DFT results

r²SCAN run on copper (Fm-3m, #225), interstitial-substitutional C-S pair (S on the Cu site), 108-site supercell, 1.75 Å apart, sharing no host neighbours, C beside 4 Cu (remark: not checked against measurements) finished: binding energy (positive if they attract) = 0.005 eV
RPBE on r²SCAN+rVV10 geometries run on one W atom on free-standing pristine monolayer 1H-WSe2, at 4% biaxial tension (remark: the same calculation in r2SCAN+rVV10 missed its lab check) finished: binding energy (at its deepest site, against the free atom, positive if bound) = 4.04 eV
RPBE on rescaled r²SCAN geometries run on aluminium (Fm-3m, #225), substitutional-interstitial Mn-O pair (Mn on the Al site), 108-site supercell, 4.35 Å apart, sharing 1 host neighbour, O beside 4 Al (remark: not checked against measurements; takes r2SCAN's k-mesh correction, which is too large for this functional; may not be converged with the k-mesh) finished: binding energy (positive if they attract) = 0.051 eV
HSE06+rVV10 on r²SCAN+rVV10 geometries run on one Y atom on free-standing monolayer 1H-MoS2 with one S vacancy in the upper face (remark: the same calculation in r2SCAN+rVV10 missed its lab check) finished: binding energy (at its deepest site, against the free atom, positive if bound) = 6.32 eV, energy relative to the free atom (at the transition state for passing through) = 0.25 eV, energy relative to an adatom on the pristine sheet (at its deepest site) = -3.73 eV, energy relative to an adatom on the pristine sheet (at the transition state for passing through) = 2.84 eV